| compound | space group | case | method | electronic density of states at the Fermi level N(E_F) [states/eV per atom] |
|---|---|---|---|---|
| MoWTe₄ | Pmn2₁ | two-dimensional (2D) nanosheet, 1L nanosheet | DFT-LDA | 0.197 |
| ZrTi2N3 | Immm | (001) surface, 9.3 Å film | r2SCAN meta-GGA | 0.328 |